DFT (PBE) predicts that Co4GeBi [#187] has a ρ_calc of 10.65 g cm⁻³, a mean nearest-neighbour (NN) spacing of 2.433 Å, a unit cell dimension a of 4.210 Å, a unit-cell edge length c of 5.255 Å and an average nearest-neighbor distance at the 11-coordinate Ge site of 2.624 Å.

DFT (PBEsol) predicts that MgF2 [#180] has a ρ_calc of 1.572 g cm⁻³, a mean nearest-neighbour (NN) spacing of 1.866 Å, a unit cell dimension a of 5.913 Å, a unit-cell edge length c of 6.521 Å and an average nearest-neighbor distance at the 4-coordinate Mg site of 1.866 Å. Measurements on MgF2 (sellaite, P42/mnm) find a density of 3.18 g/cm³.

DFT (PBE) predicts that InH2Cl [P6/mmm] has a ρ_calc of 4.057 g cm⁻³, a mean nearest-neighbour (NN) spacing of 2.262 Å, a unit cell dimension a of 3.737 Å, a unit-cell edge length c of 5.155 Å and an average nearest-neighbor distance at the 6-coordinate In site of 2.157 Å.

DFT (PBEsol) gives AlWMo [I4mm] a ρ_calc of 11.09 g cm⁻³, a mean nearest-neighbour (NN) spacing of 2.673 Å, a unit cell dimension a of 3.229 Å, a unit-cell edge length c of 8.814 Å and an average nearest-neighbor distance at the 14-coordinate Al site of 2.907 Å.

DFT (PBE) gives TaC [#189] a ρ_calc of 13.08 g cm⁻³, a mean nearest-neighbour (NN) spacing of 2.170 Å, a unit cell dimension a of 5.308 Å, a unit-cell edge length c of 3.012 Å and an average nearest-neighbor distance at the 5-coordinate C site of 2.195 Å. In experiments on TaC (face-centred cubic, Fm-3m), the density is 14.3 g/cm³.

DFT (PBEsol) predicts that TaAs [#187] has a ρ_calc of 12.45 g cm⁻³, a mean nearest-neighbour (NN) spacing of 2.606 Å, a unit cell dimension a of 3.374 Å, a unit-cell edge length c of 3.460 Å and an average nearest-neighbor distance at the 6-coordinate As site of 2.606 Å.

DFT (PBE) gives MoCo [#221] a ρ_calc of 9.517 g cm⁻³, a mean nearest-neighbour (NN) spacing of 2.599 Å, a unit cell dimension a of 3.001 Å and an average nearest-neighbor distance at the 8-coordinate Mo site of 2.599 Å.

DFT (PBEsol) gives Ta3SbSe10 [P4mm] a ρ_calc of 4.034 g cm⁻³, a mean nearest-neighbour (NN) spacing of 2.442 Å, a unit cell dimension a of 6.697 Å, a unit-cell edge length c of 13.35 Å and an average nearest-neighbor distance at the 2-coordinate Se site of 2.532 Å.